Relaxed structures from a DFT study of Hf on Al's site next to interstitial O in Al2O3 (R-3c)

They can include metastable forms, forms that only their symmetry keeps from distorting, and reference structures, such as a clean host or a free molecule. Many lattices were held, and may come from another functional. Learned potentials proposed many of the starting structures, and made any amorphous part.

A supercell with the defect (31 Al, 1 Hf and 49 O atoms, charge -1), relaxed in r2SCAN:
81
Lattice="4.7596 8.2438 0 9.5191 0 0 4.7596 -2.7479 -8.6642" pbc="T T T"
Al 14.297 -0.009 -8.426
Al 11.902 4.11 -8.405
Al 16.665 4.113 -8.433
Al 9.562 0.018 -8.319
O 5.737 -1.373 -7.631
O 10.491 -1.403 -7.562
O 15.012 1.483 -7.583
O 10.236 1.551 -7.633
O 8.044 2.739 -7.595
O 12.826 2.742 -7.571
O 10.257 3.973 -7.593
O 15.028 3.997 -7.563
O 12.653 5.601 -7.598
O 17.414 5.57 -7.639
O 7.879 -0.087 -7.538
O 12.664 -0.107 -7.527
Al 9.541 5.456 -6.865
Al 7.133 1.377 -6.73
Al 11.861 1.386 -6.732
Al 14.315 5.508 -6.744
Al 7.135 -1.391 -6.29
Al 9.519 2.719 -6.264
Al 14.272 2.746 -6.255
Al 11.939 -1.277 -6.055
O 10.854 0.218 -5.692
O 4.258 -1.642 -5.623
O 8.763 -1.51 -5.433
O 6.388 0.098 -5.418
O 8.526 1.403 -5.408
O 13.357 1.388 -5.408
O 6.381 2.63 -5.405
O 11.178 2.634 -5.415
O 8.797 4.167 -5.446
O 13.575 4.23 -5.419
O 11.059 5.428 -5.445
O 15.756 5.497 -5.382
Al 4.714 -0.099 -4.68
Al 9.437 0.023 -4.621
Al 7.159 4.086 -4.583
Al 11.926 4.085 -4.583
O 2.892 -0.571 -4.37
Al 9.586 5.428 -4.212
Al 7.075 1.372 -4.081
Al 14.232 5.472 -4.114
Al 11.951 1.331 -4.029
O 10.221 1.232 -3.262
O 12.656 2.929 -3.268
O 10.451 4.098 -3.269
O 7.981 5.232 -3.293
O 12.587 5.409 -3.264
O 10.132 6.998 -3.273
O 14.821 6.99 -3.275
O 7.986 0.014 -3.249
O 5.472 1.288 -3.211
O 7.858 2.815 -3.237
O 5.697 4.142 -3.236
O 3.207 0.564 -2.552
Hf 7.207 6.975 -2.574
Al 9.528 2.737 -2.421
Al 4.762 2.786 -2.352
Al 11.831 6.874 -2.426
Al 11.905 4.135 -1.951
Al 9.428 0.011 -1.912
Al 7.167 4.075 -1.913
Al 4.799 0.146 -1.813
O 6.427 -0.11 -1.077
O 8.781 1.505 -1.072
O 11.002 2.744 -1.111
O 8.819 4.005 -1.076
O 4.027 4.052 -1.107
O 6.437 5.562 -1.069
O 11.148 5.611 -1.105
O 13.328 6.852 -1.099
O 1.51 -0.141 -0.963
O 6.269 2.766 -1.038
O 8.662 6.903 -1
O 4.168 1.61 -0.873
Al 2.42 1.37 -0.289
Al 4.757 5.497 -0.264
Al 7.152 1.371 -0.153
Al 9.535 5.487 -0.219

A supercell with the defect (31 Al, 1 Hf and 49 O atoms, charge -1), relaxed in HSE06:
81
Lattice="4.7596 8.2438 0 9.5191 0 0 4.7596 -2.7479 -8.6642" pbc="T T T"
Al 14.297 -0.008 -8.425
Al 11.903 4.11 -8.403
Al 16.665 4.112 -8.432
Al 9.56 0.017 -8.316
O 5.737 -1.372 -7.632
O 10.491 -1.403 -7.562
O 15.012 1.483 -7.583
O 10.235 1.551 -7.633
O 8.044 2.739 -7.595
O 12.826 2.741 -7.571
O 10.257 3.974 -7.593
O 15.027 3.997 -7.564
O 12.652 5.601 -7.598
O 17.413 5.569 -7.641
O 7.878 -0.088 -7.537
O 12.664 -0.107 -7.527
Al 9.539 5.457 -6.868
Al 7.133 1.377 -6.73
Al 11.861 1.386 -6.732
Al 14.315 5.508 -6.745
Al 7.135 -1.391 -6.289
Al 9.519 2.719 -6.262
Al 14.272 2.745 -6.254
Al 11.938 -1.276 -6.051
O 10.856 0.218 -5.692
O 4.256 -1.643 -5.624
O 8.763 -1.51 -5.433
O 6.387 0.098 -5.417
O 8.526 1.402 -5.408
O 13.357 1.387 -5.408
O 6.381 2.63 -5.405
O 11.179 2.633 -5.415
O 8.797 4.166 -5.445
O 13.575 4.23 -5.419
O 11.058 5.428 -5.444
O 15.756 5.498 -5.382
Al 4.714 -0.099 -4.68
Al 9.438 0.023 -4.622
Al 7.159 4.086 -4.584
Al 11.925 4.085 -4.585
O 2.894 -0.571 -4.367
Al 9.586 5.428 -4.212
Al 7.075 1.372 -4.079
Al 14.232 5.472 -4.114
Al 11.953 1.33 -4.027
O 10.222 1.231 -3.262
O 12.656 2.93 -3.268
O 10.451 4.098 -3.268
O 7.979 5.235 -3.293
O 12.587 5.409 -3.264
O 10.133 6.998 -3.275
O 14.825 6.99 -3.275
O 7.987 0.013 -3.249
O 5.472 1.289 -3.21
O 7.858 2.817 -3.236
O 5.697 4.141 -3.236
O 3.21 0.561 -2.552
Hf 7.207 6.976 -2.572
Al 9.529 2.737 -2.423
Al 4.762 2.786 -2.353
Al 11.831 6.874 -2.428
Al 11.905 4.136 -1.951
Al 9.426 0.012 -1.91
Al 7.167 4.074 -1.911
Al 4.8 0.147 -1.813
O 6.427 -0.11 -1.079
O 8.781 1.506 -1.072
O 11.002 2.744 -1.111
O 8.819 4.005 -1.076
O 4.027 4.052 -1.108
O 6.438 5.564 -1.071
O 11.149 5.611 -1.106
O 13.328 6.851 -1.099
O 1.512 -0.143 -0.966
O 6.269 2.766 -1.037
O 8.661 6.901 -1.003
O 4.166 1.611 -0.873
Al 2.419 1.37 -0.291
Al 4.758 5.496 -0.266
Al 7.152 1.371 -0.152
Al 9.535 5.488 -0.221

A supercell with the defect (31 Al, 1 Hf and 49 O atoms, charge -1), relaxed in PBEsol:
81
Lattice="4.7596 8.2438 0 9.5191 0 0 4.7596 -2.7479 -8.6642" pbc="T T T"
Al 14.303 -0.012 -8.426
Al 11.9 4.107 -8.401
Al 16.665 4.115 -8.43
Al 9.565 0.022 -8.31
O 5.742 -1.375 -7.638
O 10.499 -1.4 -7.555
O 15.013 1.484 -7.586
O 10.242 1.554 -7.632
O 8.047 2.74 -7.595
O 12.829 2.741 -7.574
O 10.257 3.966 -7.587
O 15.028 3.998 -7.564
O 12.654 5.601 -7.606
O 17.412 5.576 -7.631
O 7.88 -0.089 -7.544
O 12.667 -0.106 -7.53
Al 9.546 5.456 -6.865
Al 7.134 1.377 -6.736
Al 11.868 1.386 -6.733
Al 14.314 5.509 -6.747
Al 7.136 -1.388 -6.301
Al 9.521 2.719 -6.26
Al 14.274 2.748 -6.256
Al 11.944 -1.281 -6.061
O 10.859 0.218 -5.688
O 4.258 -1.632 -5.622
O 11.056 5.431 -5.451
O 8.764 -1.511 -5.436
O 6.392 0.1 -5.421
O 8.527 1.404 -5.408
O 13.356 1.392 -5.413
O 6.382 2.629 -5.407
O 11.179 2.632 -5.411
O 8.797 4.174 -5.446
O 13.575 4.233 -5.424
O 15.756 5.499 -5.379
Al 4.719 -0.085 -4.677
Al 9.435 0.021 -4.621
Al 7.159 4.087 -4.585
Al 11.925 4.088 -4.586
O 2.901 -0.56 -4.354
Al 9.584 5.436 -4.208
Al 7.073 1.371 -4.085
Al 14.234 5.469 -4.114
Al 11.941 1.33 -4.029
O 7.984 0.013 -3.25
O 10.212 1.231 -3.264
O 12.658 2.929 -3.271
O 10.451 4.101 -3.271
O 7.98 5.236 -3.287
O 12.586 5.408 -3.266
O 10.129 7.001 -3.267
O 14.818 6.989 -3.272
O 5.454 1.276 -3.225
O 7.854 2.817 -3.239
O 5.698 4.139 -3.237
Hf 7.197 6.974 -2.566
O 3.166 0.582 -2.511
Al 9.526 2.739 -2.426
Al 4.763 2.781 -2.352
Al 11.83 6.873 -2.428
Al 11.905 4.135 -1.95
Al 9.422 0.012 -1.91
Al 7.168 4.078 -1.913
Al 4.795 0.136 -1.816
O 6.429 -0.11 -1.078
O 8.779 1.508 -1.074
O 11.001 2.741 -1.116
O 4.028 4.048 -1.104
O 8.821 4.004 -1.079
O 6.438 5.561 -1.069
O 11.148 5.611 -1.106
O 13.322 6.85 -1.1
O 1.491 -0.159 -0.953
O 6.271 2.766 -1.041
O 8.657 6.902 -1.003
O 4.189 1.607 -0.869
Al 2.429 1.355 -0.325
Al 4.756 5.498 -0.267
Al 7.152 1.375 -0.157
Al 9.534 5.486 -0.224

A supercell with the defect (31 Al, 1 Hf and 49 O atoms, charge -1), relaxed in RPBE:
81
Lattice="4.7596 8.2438 0 9.5191 0 0 4.7596 -2.7479 -8.6642" pbc="T T T"
Al 14.304 -0.012 -8.426
Al 11.9 4.106 -8.398
Al 16.665 4.114 -8.43
Al 9.566 0.02 -8.306
O 5.739 -1.374 -7.638
O 10.498 -1.403 -7.555
O 15.016 1.48 -7.586
O 10.244 1.552 -7.633
O 8.043 2.74 -7.595
O 12.826 2.741 -7.573
O 10.259 3.969 -7.584
O 15.031 4.001 -7.563
O 12.657 5.597 -7.607
O 17.413 5.572 -7.631
O 7.882 -0.084 -7.543
O 12.67 -0.102 -7.53
Al 9.546 5.457 -6.868
Al 7.135 1.377 -6.736
Al 11.869 1.385 -6.733
Al 14.314 5.509 -6.747
Al 7.135 -1.387 -6.303
Al 9.521 2.719 -6.259
Al 14.275 2.748 -6.257
Al 11.944 -1.28 -6.063
O 10.854 0.214 -5.692
O 4.257 -1.63 -5.625
O 11.06 5.432 -5.452
O 8.76 -1.508 -5.437
O 6.39 0.097 -5.421
O 8.529 1.406 -5.408
O 13.361 1.394 -5.413
O 6.379 2.633 -5.406
O 11.177 2.634 -5.41
O 8.795 4.171 -5.447
O 13.573 4.23 -5.425
O 15.762 5.499 -5.379
Al 4.72 -0.084 -4.678
Al 9.434 0.021 -4.621
Al 7.16 4.087 -4.586
Al 11.925 4.088 -4.587
O 2.902 -0.553 -4.354
Al 9.586 5.436 -4.211
Al 7.071 1.372 -4.085
Al 14.232 5.468 -4.115
Al 11.942 1.334 -4.029
O 7.978 0.013 -3.25
O 10.212 1.234 -3.266
O 12.662 2.93 -3.273
O 10.448 4.1 -3.271
O 7.986 5.234 -3.287
O 12.586 5.412 -3.268
O 10.129 6.998 -3.266
O 14.813 6.985 -3.272
O 5.453 1.28 -3.226
O 7.855 2.811 -3.238
O 5.694 4.141 -3.237
Hf 7.196 6.972 -2.565
O 3.159 0.59 -2.503
Al 9.526 2.739 -2.427
Al 4.764 2.784 -2.35
Al 11.827 6.873 -2.429
Al 11.906 4.135 -1.951
Al 9.417 0.012 -1.911
Al 7.169 4.075 -1.912
Al 4.795 0.138 -1.816
O 6.428 -0.106 -1.079
O 8.777 1.505 -1.074
O 11.006 2.74 -1.117
O 8.821 4.007 -1.078
O 4.025 4.052 -1.105
O 6.437 5.554 -1.066
O 11.145 5.607 -1.107
O 13.325 6.848 -1.1
O 6.276 2.766 -1.041
O 8.664 6.903 -1
O 1.482 -0.158 -0.948
O 4.192 1.606 -0.864
Al 2.43 1.353 -0.33
Al 4.756 5.497 -0.266
Al 7.152 1.374 -0.157
Al 9.535 5.485 -0.223
